Computed values

[GGA-PBE] cubic CuNiAl2 (Fm-3m): DOS within ~0.2 eV of EF = 0.234 states/eV per atom, average electron speed at the Fermi level = 10.09 10⁵ m/s, polarization-averaged intraband plasma energy = 7.116 eV, orientation-averaged ρλ product = 9.898 10⁻¹⁶ Ω m²